DFT results

crystal, case, functional, remark, result
"O-precovered Ir(111)-(2×2) (¼ ML, fcc hollows) after F uptake of 7.9 per nm²", A = 1.02 nm² per surface cell, r²SCAN+rVV10, "a rebuilt layer, which a real surface needn't reach", "initial-state mean Bader charge of the surface iridium atoms that go on to bond 1 added F 0.09 e; average Bader charge on surface Ir atoms with 1 added F, after surface modification 0.42 e; mean d(Ir–Ir) of intact back bonds, pre-modification, surface Ir receiving 1 added F 2.712 Å; mean Ir–Ir back-bond length after modification, intact back bonds of surface Ir bonded to 1 added F 2.698 Å"
"a rearranged form of bare C54-TiSi2(001), after adsorbing 5.1 Br per nm²", 1.57 nm² cell, r²SCAN+rVV10, "a rebuilt layer, which a real surface needn't reach", "initial-state mean Bader charge of the surface titanium atoms that go on to bond 1 added Br 1.25 e; average Bader charge on surface Ti atoms with 1 added Br, after surface modification 1.40 e; mean back-bond length before the modification step for surface titanium that takes up 1 added Br (only bonds to silicon and titanium that remain intact) 2.634 Å; average intact back-bond distance to Si and Ti on the modified surface, for surface Ti coordinated by 1 added Br 2.755 Å"
"AlN(0001), with NH2 on three in four of the top Al atoms and NH3 on the rest, after adsorbing 6.0 HCl per nm²", 1.00 nm² cell, r²SCAN+rVV10, the polar slab has an unscreened field, "initial-state mean Bader charge of the surface nitrogen atoms that go on to bond 1 added H -1.52 e; average Bader charge on surface N atoms with 1 added H, after surface modification -1.44 e"